{"formula": "TaNb3O10", "sg": "Pm", "xc": "DFT (PBEsol)", "Ta2O5–Nb2O5 mixing energy (Pbam endmembers as reference) [meV/atom]": 0.611}